compound, symmetry, method, remark, result
Ge6STe5, "P1, #1", DFT (PBEsol), "doubtful: the k-mesh, or the interpolation on it, may be too coarse", lattice constant a 4.198 Å; lattice constant b 7.146 Å; lattice constant c 10.83 Å
Mn6Fe6Ga2AsP, I-42m, DFT (PBEsol), -, formation energy -0.1 eV/atom